First-principles data

When Bi3Ca2Ba (Cmmm) is calculated with r²SCAN, the main component Vzz of the bismuth EFG tensor is 108.00 10²¹ V/m², the EFG asymmetry parameter η at Bi is 0.03 and the ν_NQR of the highest-frequency ²⁰⁹Bi line is 183.7 MHz.